DFT results

DD-PBE0 on HSE06 geometries run on c-In2O3, (Ga_In–O_i) defect complex, charge +1, spin 1/2, on the In site with 6 O at a mean 2.19 Å, about C1 symmetry, nucleus: O with 1 Ga at 1.96 Å and 3 In at 2.18 to 2.29 Å, 2.57 Å from the atom with the most spin finished: ¹⁷O A_iso = -5.18 MHz, ¹⁷O anisotropic HFCC A_aniso (A∥ = A_iso + 2A_aniso) = -4.67 MHz, Voronoi atomic spin population ρ = 0.025 electrons
r²SCAN+rVV10 on r²SCAN geometries run on Ir interstitial in a-TiSi2O6, cell average, taking the minimum-energy configuration from each cell (remark: not checked against measurements; a learned potential made the glass) finished: (3+/2+) charge transition level above the VBM = 0.79 eV, (2+/+) charge transition level above the VBM = 1.42 eV, (+/0) charge transition level above the VBM = 2.26 eV, (0/-) charge transition level above the VBM = 3.01 eV
transition-state theory on r²SCAN+rVV10 run on lone Ni adatom on stepped Au(111) at the B step (triangular microfacet) (remark: this method missed its lab check on barriers; the adatom is metastable, as it's lower once it enters or rearranges the surface) finished: hopping rate per path for step descent at 25 °C = 130000 s⁻¹, hopping rate per path for step descent at 100 °C = 4e+06 s⁻¹, hopping rate per path for step descent at 250 °C = 2e+08 s⁻¹, hopping rate per path for step descent at 400 °C = 1.7e+09 s⁻¹
RPBE + transition-state theory with a kT/h prefactor run on an O vacancy near the interface of SiO2 on the polar faces of Al0.25Ga0.75N, 3.0 Å into the amorphous SiO2 from interface 1, the metal face, (0001), of Al0.25Ga0.75N against SiO2, total charge 0, reaction: Si-Si + a free H atom → Si• + H-Si, or a bridge of H (remark: one path at one site in one model; not checked against measurements) finished: lg(k_f/s⁻¹), ZPE-corrected, at 125 °C = 9.3, lg(k_f/s⁻¹), ZPE-corrected, at 400 °C = 11.0, log10 k_−1 (k_−1 in s⁻¹, reverse step, ZPE-corrected) at 125 °C = 3.1, log10 k_−1 (k_−1 in s⁻¹, reverse step, ZPE-corrected) at 400 °C = 7.3
r²SCAN+rVV10 run on wurtzite Al0.67Sc0.33N(0001) film sandwiched between Ti-terminated TiN(111) electrodes under short-circuit conditions, 8 cation planes thick, ordered alloy with zigzag chains of the rarer cation, rock-salt TiN strained to fit the film, abrupt single-domain model, with Hf in place of all the outermost cations at its top interface, polarized away from the top interface (remark: not checked against measurements; the electrode is strained by up to 5.6%) finished: out-of-plane polarization ratio P_mid-film/P_bulk = 106 %
ωB97X-D3(BJ) run on gaseous Sn(CH3O)3(CH3) finished: electric dipole magnitude = 0.14 D
r²SCAN on r²SCAN+rVV10 geometries run on Ge(100)-(2×1), with one OH and one H on each dimer, and every OH on the same side of the row, surface O atom (bonded to H and Ge, and to Al of the adsorbate; level with the adsorbate-free surface's top heavy atom) beside the adsorbed product of the step O-H* + AlCl3 → O-AlCl2* + HCl, coverage 0.78 per nm² (remark: the product may have lower forms) finished: Bader charge on O in the ground state = -1.37 e, final-state Bader charge of O, including the core-hole charge = -0.85 e
rev-vdW-DF2 run on clean Ru(0001) surface, band of the symmetric Ru-N stretch of NH bonded to three Ru (one mode per cell) at the reacting site after the step NH2* → NH* + H* (earlier: NH2 is adsorbed alone), lateral cell size 1.0 nm² (remark: not checked against measurements; the product may have lower forms) finished: integrated IR absorption intensity per cell, polarised along the surface normal = 0.4 km/mol
r2SCAN run on RuTi in No. 221, Mg_Ru (remark: not checked against measurements) finished: solution energy of Mg relative to bulk Mg and bulk Ru = 2.36 eV
HSEsol run on rhombohedral perovskite LaAlO3, (F_O–v_La) defect complex, lowest-energy structure taken separately for each charge (remark: rough, as the host's stress is far from linear; not checked against measurements) finished: defect relaxation volume for q = 0 = 0.0 Å^3
r²SCAN+rVV10 run on bare TiN (100) substrate, surface Ti atom (bonded to 5 N, and to Si of the adsorbate; 0.1 Å below the adsorbate-free surface's top heavy atom) beside intact adsorbed SiI4, at a coverage of 0.86/nm² (remark: partly dissociated, with a bond stretched by over 18%; at best metastable, as a reacted form is lower) finished: d_min(Ti–N) = 2.05 angstrom, maximum bond distance r_max(Ti–N) = 2.12 angstrom, bond length between surface Ti and adsorbate Si = 2.68 angstrom
r²SCAN + defect scattering theory run on Al4Ca in No. 139, (O_i–v_Al) defect complex, vacancy on the 4e Al site, in a hole beside the vacant site (remark: not checked against measurements; less reliable, as a host atom has left its site) finished: isotropic average of the dilute-limit defect resistivity per at.% = 42.1 μΩ cm per at.%, dilute-limit defect resistivity per at.% for current along a = 23.7 μΩ cm per at.%, dilute-limit defect resistivity per at.% for current along c = 78.8 μΩ cm per at.%
LDA on r²SCAN+rVV10 geometries run on short-circuited Ru(0001)/wurtzite Al0.67Sc0.33N(0001)/Ru(0001) capacitor, 8 cation planes thick, ordered alloy with zigzag chains of the rarer cation, hcp Ru strained to fit the film, abrupt single-domain model, with 1/3 N removed for each outermost cation at its top interface, polarized toward the top interface (remark: the same calculation in HSE06 missed its lab check) finished: E_C − E_F at the interface that the polarisation points away from = 1.05 eV, electron Schottky barrier height with polarization pointing toward the interface = 0.55 eV, E_F − E_V at the interface that the polarisation points away from = 1.62 eV, hole SBH at the interface on the head side of the polarization vector = 2.11 eV
r2SCAN run on amorphous multicomponent oxide with In, Ga and Zn cations in a mole ratio of 1:4:1, O atom (bonded to 1 In, 2 Ga and 1 Zn; 2.51 Å from the defect) at an O vacancy holding one H (charge -1; as H on metal; the missing O was bonded to 1 In, 1 Ga and 1 Zn; nearest metals Zn at 2.2 Å, Ga at 2.2 Å, In at 2.5 Å, Ga at 2.8 Å and Zn at 3.1 Å) (remark: such values missed their lab check; a learned potential made the glass; it may ionize in a larger cell; metals trap two of the electrons, and in HSE06 such forms are almost never as stable as charge +1) finished: ¹⁷O C_Q = -1.47 MHz, electric field gradient asymmetry parameter = 0.83
r2SCAN run on PtAl2 in No. 225, fluorite structure, [111] tension at a constant hydrostatic pressure of 8 GPa, other stress components relaxed, stress and strain relative to the hydrostatic state (remark: past the first instability in r2SCAN) finished: volume strain ε_V in tension at ε = 37.5% = 8.5 %
rev-vdW-DF2//r²SCAN+rVV10 run on H/ZrN(100) with 14.3 H atoms nm⁻² adsorbed on the originally clean surface, lateral cell area of 0.84 nm² (remark: a rebuilt layer, which a real surface needn't reach) finished: vacuum level relative to the Fermi level = 4.00 eV, ΔΦ relative to the unmodified surface = 1.28 eV